Calculated properties

Calculations on BaAlGa [P-6m2, no. 187] with PBEsol yield a lowest optical-branch frequency at the BZ center (negative for an imaginary mode) of 85.48 cm^-1.

With PBEsol, we obtain for W$_3$Mo$_5$N$_8$ [Cm, no. 8] (under biaxial strain of +2% in the (001) plane, other dimensions fixed) a mean density of states in a window of roughly ±0.4 eV centred on E$_F$ of 0.391 states/eV per atom, an energy relative to the unstrained structure of 17.42 meV atom⁻¹ and a half-trace of the in-plane stress tensor (compression negative) of 13.60 GPa.

With optB88-vdW, we obtain for Sn3S2Se4 [C2/m] (+1% biaxial strain in the (100) plane) a volume of 27 Å3/atom.

With r2SCAN, we obtain for NbVN2 [P-6] a heat of formation of -1.3 eV atom⁻¹.

Calculations on NiPdGe [P4/nmm, no. 129] with WC (remark: doubtful) yield a mean density of states in a window of roughly ±0.2 eV centred on E$_F$ of 0.155 states/eV per atom.

With PBEsol, we obtain for NiTi [R-3m, no. 166] (remark: doubtful: it includes the strain energy of another functional's geometry) an energy relative to the CsCl-type phase of 257.6 meV atom⁻¹.

With PBE, we obtain for CdZn$_5$O$_6$ [Pmm2, no. 25] (+0.8% (001) biaxial strain) a length of lattice vector a of 3.347 Å, a lattice parameter b of 10.13 Å, a unit cell dimension c of 4.639 Å, a volumetric mass density of 5.650 g/cm3, a mean distance to the closest neighbouring atom of 2.023 Å and a distance from zinc to the closest atom in its first coordination shell of 1.995 Å.

With PBE, we obtain for RuIrCo2 [C2/m] (+1.6% uniaxial strain along [010], other dimensions held) a mean density of states in a window of roughly ±0.2 eV centred on E$_F$ of 1.495 states/eV per atom, a mean carrier speed at the Fermi energy of 3.221 10⁵ m/s, a near-E$_F$ spin polarization of -10.14 %, a maximum local spin moment of 1.296 μB, an energy relative to the unstrained structure of 4.583 meV atom⁻¹ and a uniaxial stress (+ tensile, − compressive) of 7.182 GPa.

With rev-vdW-DF2, we obtain for W$_2$Mo$_2$Se$_3$Te$_5$ [Pm, no. 6] a calculated energy band gap of 0.0 eV.

Calculations on Zr$_2$SiGeO$_8$ [I-4, no. 82] with MACE-MPA-0+D3(BJ) (machine-learned potential) yield a volume of 10 Å3/atom.

Calculations on SrCu$_2$O$_2$ [I4$_1$/amd, no. 141] (+1% (001) biaxial strain) with LDA yield an energy relative to the unstrained structure of 0.962 meV atom⁻¹ and a half-trace of the in-plane stress tensor (compression negative) of 1.086 GPa.

Calculations on Ni$_2$SiGe [Pmc2$_1$, no. 26] with SevenNet-0 (machine-learned potential) yield a volume of 13 Å3/atom.

With PBEsol, we obtain for Ti4Co7Ge6 [Im-3m] (+1% uniaxial strain along [111]) a volume of 13 Å3/atom.

With PBEsol, we obtain for Mo2SiGe3 [Pm] (at 10 GPa) a mean density of states in a window of roughly ±0.4 eV centred on E$_F$ of 0.124 states/eV per atom.

Calculations on RbTlSnF$_6$ [P3m1, no. 156] with SevenNet-0 (machine-learned potential) yield a bulk modulus B$_0$ of 22 GPa.

With PET-OMat-S (machine-learned potential), we obtain for Ag2Cu3NiSn2 [Pm] (-4.5% uniaxial strain along [010]) a volume of 16 Å3/atom.

Calculations on Ba$_4$TiSnO$_8$ [C2/m, no. 12] with WC (remark: doubtful) yield a m$_e$* of 2.08 m0.

With vdW-DF-cx, we obtain for SiSn [R-3m, no. 166] a heat of formation of 0.2 eV atom⁻¹.

With r2SCAN, we obtain for a sheet of Ta3NbS8 (+2% biaxial strain in its plane) a mean density of states in a window of roughly ±0.2 eV centred on E$_F$ of 0.619 states/eV per atom, an energy relative to the unstrained structure of 13.29 meV atom⁻¹ and a mean in-plane 2D stress (positive = tensile) of 3.159 N/m.

With PBE, we obtain for Ga2SiO5 [Pnnm] (-0.5% biaxial strain in the (010) plane) a volume of 12 Å3/atom.

Calculations on Li2PbGeS4 [I-4] with PBEsol yield a volumetric mass density of 3.721 g/cm3, a mean distance to the closest neighbouring atom of 2.364 Å, a length of lattice vector a of 5.743 Å, a unit cell dimension c of 11.42 Å and an average S-site bond length (4 nearest neighbors) of 2.501 Å. In the lab, Li2PbGeS4 (tetragonal, I-42m) shows a density of 4.244 g/cm³ (173 K, calculated from X-ray cell).

Calculations on In3ScN4 [R3m] with PBEsol yield a volumetric mass density of 6.109 g/cm3, a mean distance to the closest neighbouring atom of 2.129 Å, a length of lattice vector a of 3.507 Å, a unit cell dimension c of 34.10 Å and an average Sc-site bond length (4 nearest neighbors) of 2.102 Å.

Calculations on SrSc$_2$ZrO$_6$ [R32, no. 155] with revPBE yield a m$_e$* of 0.73 m0.

Calculations on NaHF$_2$ [R-3m, no. 166] (ε_[0001] = -1.2%, uniaxial) with MACE-MPA-0 (machine-learned potential) yield an energy relative to the unstrained structure of 0.456 meV atom⁻¹ and a uniaxial stress (+ tensile, − compressive) of -0.946 GPa.